Calculated properties

VAu4 (C2/m, No. 12), shear strain of +1.2% between the [010] and [100] directions
functional: r²SCAN
net magnetization: 0.00 Bohr magnetons per atom
expt.: unstrained VAu4 (Ni4Mo type, I4/m): saturation moment per atom = 0.184 μB

HfV2Se6 (C2/m), on the lattice of HfPt2Se6
functional: LDA
net magnetization: 0.25 Bohr magnetons per atom

PdCo2Pt5Ni2 (P2/m, No. 10), under uniaxial strain of +2% in the [100] direction, other dimensions fixed
functional: vdW-DF2
net magnetization: 0.68 Bohr magnetons per atom

Co3PtNi2 (P2/m), +1.5% uniaxial strain along [010]
functional: r²SCAN
net magnetization: 1.28 Bohr magnetons per atom

CoPt6Sn (P4/mmm, No. 123), (001) biaxial strain, ε∥ = +2%, ε⊥ = 0
functional: PBEsol
net magnetization: 0.46 Bohr magnetons per atom

MgFe2B2 (I4/mmm)
functional: HISS
net magnetization: 0.00 Bohr magnetons per atom

DyLi2Pb (Fm-3m, No. 225)
functional: r²SCAN
net magnetization: 1.13 Bohr magnetons per atom

NiF2 (Pa-3, No. 205), cell parameters taken from PdF2
functional: BEEF-vdW
net magnetization: 0.67 Bohr magnetons per atom